Calculated properties

compound, system, functional, C_Q(¹¹B) [MHz], spin-up minus spin-down electron count in the atom's Voronoi cell [electrons], integrated p spin density inside the atomic PAW sphere [electrons]
zinc-blende boron nitride, "missing boron atom (VB), charge 0, spin 3/2, about Td symmetry, nucleus: B with 4 N at 1.56 Å, 2.88 Å from the atom with the most spin, mean of 12 alike", HSE, 0.01, -0.002, -0.002